Calculated properties

With hybrid DFT (HSE06), we obtain for MgZn2Cd2HgTe6 [Cm] a mixing enthalpy with respect to Cm Mg₃Cd₂HgTe₆ and Cm Zn₃Cd₂HgTe₆ of 3.501 meV/atom.